Simulation summary

Nb3Tc4In2 [I4/mmm]
functional: DFT (PBEsol)
shear modulus: 63 GPa
Young's modulus: 166 GPa